First-principles data

compound  space group  system  method  remark  result  lab value
Ca1 Mg2 Sb2  P-3m1  under an applied pressure of 2 GPa  PBEsol  -  volume change -4.226 %  -
B2 PdCu  Pm-3m  -  PBE  doubtful  density of electronic states g(E) within roughly 0.2 eV on either side of the Fermi level 0.694 states/eV per atom  -
beta-cristobalite SiO2  I-42d  -  r2SCAN  -  CBM effective mass 0.54 m_e  SiO2 (amorphous): electron mass = 0.5 m_e (film, tunnelling effective mass, thermally grown thin oxide, Fowler-Nordheim tunnelling)
Bi1 Cd1 K1  P4/nmm  -  PET-OMAD-S (machine-learned potential)  -  GH 11.51 GPa; Young's modulus (Voigt–Reuss–Hill average) 29.07 GPa; C11 44.65 GPa; C12 11.80 GPa; C13 11.56 GPa; C33 28.72 GPa  -